Calculated properties

| Crystal | Space group | System | Theory | Theoretical direct gap E_g,dir [eV] |
|---|---|---|---|---|
| ordered Ge₀.₁₂₅Si₀.₈₇₅C | R3m, rhombohedral | +1.6% (0001) biaxial strain | HSE06 | 3.745 |
| H₂O₆TiW | R3, rhombohedral | - | r2SCAN | 2.824 |
| CdS₂SeZn₂ | I4̄m2, tetragonal | -1% [100] uniaxial strain | r2SCAN | 1.830 |
| BO₄Sb | P6₄22, hexagonal | - | HSEsol | 3.858 |
| zirconium nitride fluoride | F4̄3m, cubic | -0.5% [001] uniaxial strain | HSE06@PBE | 5.448 |
| indium orthoniobate | I4̄m2, tetragonal | pressurized to 15 GPa | HSE06@PBE | 4.520 |
| MgO₂Pb | P4/nmm, tetragonal | -0.8% [001] uniaxial strain | LDA | 1.680 |
| BaO₆PbZr₂ | I4mm, tetragonal | uniaxial [100] strain of +1%, laterally clamped | AM05 | 3.194 |